Simulation summary

## monoclinic In2GaAlAs2N2 in Pm
PBE results
mean N NN distance: 1.910 Å
mean As NN distance: 2.474 Å

## monoclinic W2P3N in Cm
PBEsol results
mean N NN distance: 1.796 Å
mean P NN distance: 1.967 Å